DFT results

With r2SCAN meta-GGA, we obtain for Y2MgRh5B2 (P4/mbm) a mean Bader basin volume (Y) of 13.2 Å³, a mean Bader basin volume (Mg) of 5.5 Å³, a mean Bader basin volume (Rh) of 19.5 Å³ and a mean Bader basin volume (B) of 7.9 Å³.
Calculations on monoclinic Ag<sub>2</sub>Au<sub>6</sub>Sb (No. 12) with r2SCAN meta-GGA yield a mean Bader basin volume (Ag) of 16.5 Å³, a mean Bader basin volume (Au) of 19.3 Å³ and a mean Bader basin volume (Sb) of 19.8 Å³.
Calculations on rhombohedral SrCa<sub>2</sub>Ni<sub>9</sub> (No. 166) with r2SCAN meta-GGA yield a mean Bader basin volume (Sr) of 15.8 Å³, a mean Bader basin volume (Ca) of 12.5 Å³ and a mean Bader basin volume (Ni) of 14.9 Å³.
With r²SCAN+rVV10, we obtain for Li3LaY2Te6 (C2/m) a mean Bader basin volume (Li) of 4.3 Å³, a mean Bader basin volume (La) of 22.9 Å³, a mean Bader basin volume (Y) of 16.4 Å³ and a mean Bader basin volume (Te) of 47.4 Å³.
With r²SCAN+rVV10, we obtain for monoclinic C<sub>6</sub>H<sub>10</sub>Cl<sub>2</sub>N<sub>2</sub> (No. 15) a mean Bader basin volume (C) of 10.9 Å³, a mean Bader basin volume (H) of 4.1 Å³, a mean Bader basin volume (N) of 13.0 Å³ and a mean Bader basin volume (Cl) of 34.1 Å³.
With r2SCAN meta-GGA, we obtain for TaCoB2 (Pnma) a mean Bader basin volume (Ta) of 11.4 Å³, a mean Bader basin volume (Co) of 9.9 Å³ and a mean Bader basin volume (B) of 8.1 Å³.
Calculations on monoclinic ZnMnIn<sub>4</sub>S<sub>8</sub> (No. 8) with r²SCAN+rVV10 yield a mean Bader basin volume (Zn) of 13.4 Å³, a mean Bader basin volume (Mn) of 11.7 Å³, a mean Bader basin volume (In) of 17.7 Å³ and a mean Bader basin volume (S) of 28.4 Å³.
Calculations on monoclinic Ba<sub>2</sub>RuO<sub>2</sub>Se<sub>2</sub> (No. 12) with r2SCAN meta-GGA yield a mean Bader basin volume (Ba) of 25.5 Å³, a mean Bader basin volume (Ru) of 14.4 Å³, a mean Bader basin volume (O) of 13.8 Å³ and a mean Bader basin volume (Se) of 31.4 Å³.
With r²SCAN+rVV10, we obtain for orthorhombic CaSc<sub>4</sub>Te<sub>6</sub> (No. 63) a mean Bader basin volume (Ca) of 14.9 Å³, a mean Bader basin volume (Sc) of 12.2 Å³ and a mean Bader basin volume (Te) of 40.3 Å³.
Calculations on cubic Ac<sub>4</sub>Cu<sub>3</sub>GaO<sub>12</sub> (No. 229) with r2SCAN meta-GGA yield a mean Bader basin volume (Cu) of 7.2 Å³, a mean Bader basin volume (Ga) of 6.5 Å³, a mean Bader basin volume (Ac) of 19.5 Å³ and a mean Bader basin volume (O) of 11.3 Å³.
Calculations on orthorhombic La<sub>2</sub>MgFe<sub>2</sub> (No. 65) with r2SCAN meta-GGA yield a mean Bader basin volume (La) of 26.9 Å³, a mean Bader basin volume (Mg) of 24.0 Å³ and a mean Bader basin volume (Fe) of 24.3 Å³.
Calculations on orthorhombic La<sub>4</sub>N<sub>2</sub>S<sub>3</sub> (No. 58) with r2SCAN meta-GGA yield a mean Bader basin volume (La) of 21.8 Å³, a mean Bader basin volume (N) of 18.0 Å³ and a mean Bader basin volume (S) of 30.7 Å³.
Calculations on trigonal K<sub>3</sub>CaMg<sub>2</sub>H<sub>9</sub> (No. 164) with r2SCAN meta-GGA yield a mean Bader basin volume (K) of 20.2 Å³, a mean Bader basin volume (Ca) of 13.9 Å³, a mean Bader basin volume (Mg) of 6.1 Å³ and a mean Bader basin volume (H) of 14.0 Å³.
With r²SCAN+rVV10, we obtain for rhombohedral Ba<sub>8</sub>Pt<sub>3</sub>Cu (No. 166) a mean Bader basin volume (Ba) of 45.9 Å³, a mean Bader basin volume (Pt) of 43.8 Å³ and a mean Bader basin volume (Cu) of 41.5 Å³.
With r2SCAN meta-GGA, we obtain for tetragonal MnPt<sub>5</sub>Zn<sub>4</sub> (No. 123) a mean Bader basin volume (Mn) of 10.2 Å³, a mean Bader basin volume (Pt) of 18.4 Å³ and a mean Bader basin volume (Zn) of 10.1 Å³.
With r2SCAN meta-GGA, we obtain for monoclinic Pd<sub>8</sub>Pt<sub>2</sub>Bi (No. 12) a mean Bader basin volume (Pd) of 15.2 Å³, a mean Bader basin volume (Pt) of 17.0 Å³ and a mean Bader basin volume (Bi) of 17.6 Å³.